DFT results

Calculations on the dissociation of adsorbed CCCH2CH2C(O)O into adsorbed CCCH2CH2CO and O on Ir(100) with harmonic transition-state theory on optB88-vdW//rev-vdW-DF2 (remark: the same calculation in rev-vdW-DF2 missed its lab check on barriers) yield a log10 of the forward rate constant in s⁻¹ at 200 °C of 9.1, a log10 of the forward rate constant in s⁻¹ at 300 °C of 9.6, a log10 of the forward rate constant in s⁻¹ at 400 °C of 10.0 and a base-10 logarithm of the per-site reverse rate constant in s⁻¹ at 300 °C and unit coverages of 8.0.

Calculations on the reaction AlH(CH3)2* → AlH(CH3)* + CH3* on Al/Rh-terminated RhAl(110) precovered with 3.0 CH2CHCH2 per nm² (1.01 nm² cell) with harmonic transition-state theory on rev-vdW-DF2 (remark: this method missed its lab check on clean surfaces' barriers; the saddle has no imaginary mode on a rigid slab) yield a log10 of the forward rate constant in s⁻¹ at 200 °C of 2.4, a log10 of the forward rate constant in s⁻¹ at 300 °C of 4.2, a log10 of the forward rate constant in s⁻¹ at 400 °C of 5.4, a base-10 logarithm of the per-site reverse rate constant in s⁻¹ at 300 °C and unit coverages of 3.7 and a log10 of the reactive sticking coefficient at 300 °C, neglecting site blocking by the layer of 0.0.

With harmonic transition-state theory on RPBE//rev-vdW-DF2, we obtain for the reaction HI* → H* + I* on Ru/Si-terminated CsCl-type RuSi(110) precovered with 5.1 I per nm² (cell cross-section 0.97 nm^2) (remark: the reactant is unbound in this method, so this means little) a log10 of the forward rate constant in s⁻¹ at 200 °C of 10.6, a log10 of the forward rate constant in s⁻¹ at 300 °C of 11.1 and a log10 of the forward rate constant in s⁻¹ at 400 °C of 11.4.

Calculations on the reaction Al(CH3CH(CH2)CH3)3Cl* + ZrCp2Cl* → Zr(CH3CH(CH2)CH3)Cp2Cl* + Al(CH3CH(CH2)CH3)2Cl* on Al-terminated D023-ZrAl3(110) with harmonic transition-state theory on optB88-vdW//rev-vdW-DF2 (remark: the same calculation in rev-vdW-DF2 missed its lab check on barriers; a much lower path may exist; only an estimate, as no saddle converged) yield a base-10 logarithm of the per-site forward rate constant in s⁻¹ at 200 °C and unit coverages of -5.8, a base-10 logarithm of the per-site forward rate constant in s⁻¹ at 300 °C and unit coverages of -2.6, a base-10 logarithm of the per-site forward rate constant in s⁻¹ at 400 °C and unit coverages of -0.3 and a base-10 logarithm of the per-site reverse rate constant in s⁻¹ at 300 °C and unit coverages of 0.7.

Calculations on the reaction CN* → C* + N* on Al-terminated NiAl(100) with harmonic transition-state theory on optB88-vdW//rev-vdW-DF2 (remark: the same calculation in rev-vdW-DF2 missed its lab check on barriers) yield a log10 of the forward rate constant in s⁻¹ at 200 °C of -3.9, a log10 of the forward rate constant in s⁻¹ at 300 °C of -1.0, a log10 of the forward rate constant in s⁻¹ at 400 °C of 1.1 and a base-10 logarithm of the per-site reverse rate constant in s⁻¹ at 300 °C and unit coverages of -11.5.

With harmonic transition-state theory on r²SCAN+rVV10//rev-vdW-DF2, we obtain for the reaction RhF6* → RhF5* + F* on Rh(111) precovered with 15.9 Zn per nm² (1.01 nm² cell) (remark: the same calculation in rev-vdW-DF2 missed its lab check on clean surfaces' barriers; it may split as it lands; the slab's lower magnetic state isn't used; may be too fast, as any rise to the separated fragments isn't counted; further bonds break past the saddle) a log10 of the forward rate constant in s⁻¹ at 200 °C of 11.4, a log10 of the forward rate constant in s⁻¹ at 300 °C of 11.8 and a log10 of the forward rate constant in s⁻¹ at 400 °C of 12.0.

Calculations on the reaction SiHCH2CHCH2* → CH2CHCH2* + SiH* on Ni/Si-terminated NiSi(010) (axes b < a < c) with harmonic transition-state theory on rev-vdW-DF2 (remark: this method missed its lab check on barriers) yield a log10 of the forward rate constant in s⁻¹ at 200 °C of 3.6, a log10 of the forward rate constant in s⁻¹ at 300 °C of 5.2, a log10 of the forward rate constant in s⁻¹ at 400 °C of 6.4 and a base-10 logarithm of the per-site reverse rate constant in s⁻¹ at 300 °C and unit coverages of 5.0.

Calculations on the reaction CoCp(CO)2* → Co(cyclo[CCHCHCHCH])(CO)2* + H* on Si-terminated CoSi2(111) precovered with 2.7 N(CH3)2 per nm² (cell cross-section 1.49 nm^2) with harmonic transition-state theory on optB88-vdW//rev-vdW-DF2 (remark: the same calculation in rev-vdW-DF2 missed its lab check on clean surfaces' barriers; may be too fast, as any rise to the separated fragments isn't counted) yield a log10 of the forward rate constant in s⁻¹ at 200 °C of -0.1, a log10 of the forward rate constant in s⁻¹ at 300 °C of 2.1, a log10 of the forward rate constant in s⁻¹ at 400 °C of 3.7 and a log10 of the reactive sticking coefficient at 300 °C, neglecting site blocking by the layer of -5.0.

With harmonic transition-state theory on optB88-vdW//rev-vdW-DF2, we obtain for the reaction CH3OH* → CH3* + OH* on Mo(321) precovered with 10.8 F per nm² (1.11 nm² cell) (remark: the same calculation in rev-vdW-DF2 missed its lab check on clean surfaces' barriers; a structure isn't fully relaxed) a log10 of the forward rate constant in s⁻¹ at 200 °C of 5.6, a log10 of the forward rate constant in s⁻¹ at 300 °C of 7.4, a log10 of the forward rate constant in s⁻¹ at 400 °C of 8.7, a base-10 logarithm of the per-site reverse rate constant in s⁻¹ at 300 °C and unit coverages of -1.3 and a log10 of the reactive sticking coefficient at 300 °C, neglecting site blocking by the layer of -4.3.

With harmonic transition-state theory on optB88-vdW//rev-vdW-DF2, we obtain for the reaction Pt(CH3)3(Cp)* → Pt(CH3)2(Cp)* + CH3* on Si-terminated PtSi(011) (axes b < a < c) precovered with 3.8 N(CH3)2 per nm² (cell cross-section 1.58 nm^2) (remark: the same calculation in rev-vdW-DF2 missed its lab check on clean surfaces' barriers; may be too fast, as any rise to the separated fragments isn't counted) a log10 of the forward rate constant in s⁻¹ at 200 °C of 2.4, a log10 of the forward rate constant in s⁻¹ at 300 °C of 4.1, a log10 of the forward rate constant in s⁻¹ at 400 °C of 5.3 and a log10 of the reactive sticking coefficient at 300 °C, neglecting site blocking by the layer of -8.2.

Calculations on the reaction CHNH2* → NH2* + CH* on Al-terminated Ni2Al3(10-11) with harmonic transition-state theory on optB88-vdW//rev-vdW-DF2 (remark: the same calculation in rev-vdW-DF2 missed its lab check on barriers) yield a log10 of the forward rate constant in s⁻¹ at 200 °C of 5.3, a log10 of the forward rate constant in s⁻¹ at 300 °C of 6.8, a log10 of the forward rate constant in s⁻¹ at 400 °C of 7.8 and a base-10 logarithm of the per-site reverse rate constant in s⁻¹ at 300 °C and unit coverages of -12.4.

With harmonic transition-state theory on rev-vdW-DF2, we obtain for the surface step cyclo[CH(SiI)CHCHCHCH]* → (Cp)* + SiI* on the Si-terminated ZrSi2(021) surface (axes c < a < b) (remark: this method missed its lab check on barriers) a log10 of the forward rate constant in s⁻¹ at 200 °C of 11.3, a log10 of the forward rate constant in s⁻¹ at 300 °C of 11.8, a log10 of the forward rate constant in s⁻¹ at 400 °C of 12.1 and a base-10 logarithm of the per-site reverse rate constant in s⁻¹ at 300 °C and unit coverages of 5.8.

With harmonic transition-state theory on rev-vdW-DF2, we obtain for the reaction TiF4* + Al* → TiF3* + AlF* on Al-terminated Al3Ti(110) precovered with 17.1 Al per nm² (1.4 nm² cell) (remark: this method missed its lab check on clean surfaces' barriers; the surface itself rearranges; the layer rearranges into a higher form than its reference, and a lower one may exist; a structure isn't fully relaxed; the barrier may be too low, as DFT didn't follow the whole path; DFT didn't follow the whole path; may be too fast, as any rise to the separated fragments isn't counted) a base-10 logarithm of the per-site forward rate constant in s⁻¹ at 200 °C and unit coverages of 11.7, a base-10 logarithm of the per-site forward rate constant in s⁻¹ at 300 °C and unit coverages of 11.8 and a base-10 logarithm of the per-site forward rate constant in s⁻¹ at 400 °C and unit coverages of 11.9.

Calculations on the elementary reaction TiBr4(ads) + SiCl3(ads) → TiBr3(ads) + SiBrCl3(ads) on the Si-terminated (210) surface of TiSi in the b < c < a setting with harmonic transition-state theory on RPBE//rev-vdW-DF2 (remark: only an estimate, as no saddle converged) yield a base-10 logarithm of the per-site forward rate constant in s⁻¹ at 200 °C and unit coverages of -1.3, a base-10 logarithm of the per-site forward rate constant in s⁻¹ at 300 °C and unit coverages of 1.1, a base-10 logarithm of the per-site forward rate constant in s⁻¹ at 400 °C and unit coverages of 2.7 and a base-10 logarithm of the per-site reverse rate constant in s⁻¹ at 300 °C and unit coverages of 6.9.

With harmonic transition-state theory on optB88-vdW//rev-vdW-DF2, we obtain for the reaction HfNI3* + H* → HfNI2* + HI* on Hf/N-terminated HfN(100) (remark: the same calculation in rev-vdW-DF2 missed its lab check on barriers; freeing the products takes more than this barrier; a much lower path may exist; the path's real top is probably higher; only an estimate, as no saddle converged; a reactant or product has no intact minimum) a base-10 logarithm of the per-site forward rate constant in s⁻¹ at 200 °C and unit coverages of -14.4, a base-10 logarithm of the per-site forward rate constant in s⁻¹ at 300 °C and unit coverages of -9.7 and a base-10 logarithm of the per-site forward rate constant in s⁻¹ at 400 °C and unit coverages of -6.4.

With harmonic transition-state theory on r²SCAN+rVV10//rev-vdW-DF2, we obtain for the reaction SiH3CH3* → SiH2CH3* + H* on Si-terminated TaSi2(10-12) precovered with 6.5 I per nm² (1.53 nm² cell) (remark: the same calculation in rev-vdW-DF2 missed its lab check on clean surfaces' barriers; the surface itself rearranges; an adsorbed state may be short-lived; the barrier may be far too high, as the path may not begin at the reactant's lowest pose; the layer rearranges into a higher form than its reference, and a lower one may exist; the search may have missed a lower arrangement of the layer; the barrier may be far too high, as the top wasn't joined to the reactant; getting through the layer probably has a higher barrier; no saddle, as the path falls straight to the products) a log10 of the forward rate constant in s⁻¹ at 200 °C of -3.4, a log10 of the forward rate constant in s⁻¹ at 300 °C of -1.2 and a log10 of the forward rate constant in s⁻¹ at 400 °C of 0.4.

Calculations on the reaction Ru(acac)2(CO)2* → Ru(acac)2(CO)* + CO* on Al-terminated RuAl(100) precovered with 2.5 CH3 per nm² (1.61 nm² cell, acac: acetylacetonate) with harmonic transition-state theory on RPBE//rev-vdW-DF2 (remark: may be too fast, as any rise to the separated fragments isn't counted) yield a log10 of the forward rate constant in s⁻¹ at 200 °C of 1.6, a log10 of the forward rate constant in s⁻¹ at 300 °C of 3.6 and a log10 of the forward rate constant in s⁻¹ at 400 °C of 4.9.

With harmonic transition-state theory on optB88-vdW//rev-vdW-DF2, we obtain for SiHCl3* → SiCl3* + H* on tetragonal MoSi2(112), Si-terminated, 4.0 N(CH3)2 nm⁻² precoverage (cell cross-section 1.24 nm^2) (remark: the same calculation in rev-vdW-DF2 missed its lab check on clean surfaces' barriers; the barrier may be too low, as DFT didn't follow the whole path; may be too fast, as any rise to the separated fragments isn't counted) a log10 of the forward rate constant in s⁻¹ at 200 °C of 3.2, a log10 of the forward rate constant in s⁻¹ at 300 °C of 4.8, a log10 of the forward rate constant in s⁻¹ at 400 °C of 6.0 and a log10 of the reactive sticking coefficient at 300 °C, neglecting site blocking by the layer of -7.6.

Calculations on CH3CCH(ads) → CH3CC(ads) + H(ads) on Ti5Si3(0001) with mixed Si/Ti termination with harmonic transition-state theory on optB88-vdW//rev-vdW-DF2 (remark: the same calculation in rev-vdW-DF2 missed its lab check on barriers; the program warned about an electronic state) yield a log10 of the forward rate constant in s⁻¹ at 200 °C of 2.7, a log10 of the forward rate constant in s⁻¹ at 300 °C of 4.7, a log10 of the forward rate constant in s⁻¹ at 400 °C of 6.1, a base-10 logarithm of the per-site reverse rate constant in s⁻¹ at 300 °C and unit coverages of -1.5 and a log10 γ at 300 °C, γ = reaction probability per gas-surface collision of 0.0.

With harmonic transition-state theory on optB88-vdW//rev-vdW-DF2, we obtain for the reaction Mo(cyclo[CCHCHCHCHCH])(C6H6)* → Mo(C6H6)* + cyclo[CCHCHCHCHCH]* on Mo/N-terminated β-Mo2N(001) (remark: the same calculation in rev-vdW-DF2 missed its lab check on barriers; an adsorbate's ring lies on the surface, and has nearly left its metal; a much lower path may exist) a log10 of the forward rate constant in s⁻¹ at 200 °C of -6.2, a log10 of the forward rate constant in s⁻¹ at 300 °C of -2.9 and a log10 of the forward rate constant in s⁻¹ at 400 °C of -0.5.

With harmonic transition-state theory on RPBE//rev-vdW-DF2, we obtain for the reaction Zn(C2H5)2* + WCl5* → Zn(C2H5)2Cl* + WCl4* on W(110) (remark: only an estimate, as no saddle converged) a base-10 logarithm of the per-site forward rate constant in s⁻¹ at 200 °C and unit coverages of 5.6, a base-10 logarithm of the per-site forward rate constant in s⁻¹ at 300 °C and unit coverages of 6.7 and a base-10 logarithm of the per-site forward rate constant in s⁻¹ at 400 °C and unit coverages of 7.5.

Calculations on the reaction Al(N(CH3)2)(Cp)* → Al(Cp)* + N(CH3)2* on Al/Cu-terminated η2-CuAl(001) (axes b < c < a) with harmonic transition-state theory on optB88-vdW//rev-vdW-DF2 (remark: the same calculation in rev-vdW-DF2 missed its lab check on barriers; no saddle was found on the path) yield a log10 of the forward rate constant in s⁻¹ at 200 °C of 6.0, a log10 of the forward rate constant in s⁻¹ at 300 °C of 7.6, a log10 of the forward rate constant in s⁻¹ at 400 °C of 8.7 and a base-10 logarithm of the per-site reverse rate constant in s⁻¹ at 300 °C and unit coverages of 11.8.

With harmonic transition-state theory on r²SCAN+rVV10//rev-vdW-DF2, we obtain for the reaction NiCp(NO)* → Ni(cyclo[CCHCHCHCH])(NO)* + H* on Ni-terminated δ-Ni2Si(100) (axes b < a < c) precovered with 7.6 H per nm² (1.05 nm² cell) (remark: the same calculation in rev-vdW-DF2 missed its lab check on clean surfaces' barriers; the layer rearranges into a higher form than its reference, and a lower one may exist; the barrier may be too high, as the path starts above the reactants' lowest state; may be too fast, as any rise to the separated fragments isn't counted) a log10 of the forward rate constant in s⁻¹ at 200 °C of -3.6, a log10 of the forward rate constant in s⁻¹ at 300 °C of -0.5 and a log10 of the forward rate constant in s⁻¹ at 400 °C of 1.6.

Calculations on the reaction Ti(CH3CH(CH3)O)4* → Ti(CH3CH(CH3)O)3(CH3C(CH3)O)* + H* on Si-terminated C54-TiSi2(111) precovered with 3.3 N(CH3)2 per nm² (cell cross-section 1.82 nm^2) with harmonic transition-state theory on r²SCAN+rVV10//rev-vdW-DF2 (remark: the same calculation in rev-vdW-DF2 missed its lab check on clean surfaces' barriers; may be too fast, as any rise to the separated fragments isn't counted) yield a log10 of the forward rate constant in s⁻¹ at 200 °C of -3.6, a log10 of the forward rate constant in s⁻¹ at 300 °C of -0.6, a log10 of the forward rate constant in s⁻¹ at 400 °C of 1.6 and a log10 of the reactive sticking coefficient at 300 °C, neglecting site blocking by the layer of -11.9.

Calculations on the reaction MoCl4* + SiI3* → MoCl3* + SiClI3* on the Si-terminated Mo5Si3(110) surface with harmonic transition-state theory on r²SCAN+rVV10//rev-vdW-DF2 (remark: the same calculation in rev-vdW-DF2 missed its lab check on barriers; a bond is so stretched that an adsorbate may be little more than its pieces; close to its periodic image, so may depend on the cell's size; the barrier may be far too high, as the path may not begin at the reactant's lowest pose; the path may not begin at the reactant's pose; only an estimate, as no saddle converged; further bonds break past the saddle) yield a base-10 logarithm of the per-site forward rate constant in s⁻¹ at 200 °C and unit coverages of -10.7, a base-10 logarithm of the per-site forward rate constant in s⁻¹ at 300 °C and unit coverages of -6.3 and a base-10 logarithm of the per-site forward rate constant in s⁻¹ at 400 °C and unit coverages of -3.3.

With harmonic transition-state theory on RPBE//rev-vdW-DF2, we obtain for the reaction Al(CH3CH(CH2)CH3)(iPr-amd)* → Al(CH3CH(CH2)CH3)* + iPr-amd* on Al/Cu-terminated θ-CuAl2(101) (iPr-amd: N,N'-diisopropylacetamidinate) (remark: the barrier may be too low, as DFT didn't follow the whole path) a log10 of the forward rate constant in s⁻¹ at 200 °C of 1.4, a log10 of the forward rate constant in s⁻¹ at 300 °C of 3.4, a log10 of the forward rate constant in s⁻¹ at 400 °C of 4.8 and a base-10 logarithm of the per-site reverse rate constant in s⁻¹ at 300 °C and unit coverages of 3.9.

Calculations on the transfer of one chlorine atom from ScCl3* to the surface, leaving ScCl2*, on Al3Sc(111) (Al/Sc-terminated, 3.4 preadsorbed CH3CH(CH2)CH3/nm²) (cell cross-section 1.16 nm^2) with harmonic transition-state theory on RPBE//rev-vdW-DF2 (remark: the layer rearranges into a higher form than its reference, and a lower one may exist; the saddle has no imaginary mode on a rigid slab; may be too fast, as any rise to the separated fragments isn't counted; the reactant is unbound in this method, so this means little) yield a log10 of the forward rate constant in s⁻¹ at 200 °C of 10.6, a log10 of the forward rate constant in s⁻¹ at 300 °C of 11.0 and a log10 of the forward rate constant in s⁻¹ at 400 °C of 11.2.

With harmonic transition-state theory on RPBE//rev-vdW-DF2, we obtain for bond scission in H2O* yielding OH* + H* on Si-terminated NiSi2(111) after adsorption of an additional 15.6 Si atoms nm⁻² (cell cross-section 1.15 nm^2) (remark: the surface itself rearranges) a log10 of the forward rate constant in s⁻¹ at 200 °C of 5.5, a log10 of the forward rate constant in s⁻¹ at 300 °C of 6.4, a log10 of the forward rate constant in s⁻¹ at 400 °C of 7.0 and a log10 γ at 300 °C, γ = reaction probability per gas-surface collision of -8.4.

With harmonic transition-state theory on rev-vdW-DF2, we obtain for the dissociation of adsorbed Al(CH3)2Cp into adsorbed Al(CH3)Cp and adsorbed CH3 on Al/Co-terminated CoAl(110) (remark: this method missed its lab check on barriers; an adsorbate's ring lies on the surface, and has nearly left its metal; no saddle, as the path falls straight to the products) a log10 of the forward rate constant in s⁻¹ at 200 °C of 13.0, a log10 of the forward rate constant in s⁻¹ at 300 °C of 13.1, a log10 of the forward rate constant in s⁻¹ at 400 °C of 13.1 and a base-10 logarithm of the per-site reverse rate constant in s⁻¹ at 300 °C and unit coverages of 0.7.

Calculations on the reaction H2* + Cl* → HCl* + H* on Si-terminated tetragonal WSi2(112) precovered with 8.0 Cl per nm² (cell cross-section 1.24 nm^2) with harmonic transition-state theory on optB88-vdW//rev-vdW-DF2 (remark: the same calculation in rev-vdW-DF2 missed its lab check on clean surfaces' barriers; the surface itself rearranges; the layer rearranges into a lower form than its reference; the layer has a lower arrangement that the search missed; the barrier may be too high, as the path starts above the reactants' lowest state; may include a further rebuilding of the surface; DFT didn't follow the whole path) yield a base-10 logarithm of the per-site forward rate constant in s⁻¹ at 200 °C and unit coverages of -6.7, a base-10 logarithm of the per-site forward rate constant in s⁻¹ at 300 °C and unit coverages of -4.0 and a base-10 logarithm of the per-site forward rate constant in s⁻¹ at 400 °C and unit coverages of -2.1.

With harmonic transition-state theory on RPBE//rev-vdW-DF2, we obtain for MoF6* ⟶ MoF5* + F* on a 14.8 nm⁻² F-precovered, Si-terminated Mo3Si(110) surface (cell cross-section 1.35 nm^2) (remark: the surface itself rearranges; the layer has a lower arrangement that the search missed; the saddle has no imaginary mode on a rigid slab; the layer rearranges into a higher form than its reference, and a lower one may exist; may include a further rebuilding of the surface; the reactant is unbound in this method, so this means little) a log10 of the forward rate constant in s⁻¹ at 200 °C of 5.2, a log10 of the forward rate constant in s⁻¹ at 300 °C of 6.4 and a log10 of the forward rate constant in s⁻¹ at 400 °C of 7.3.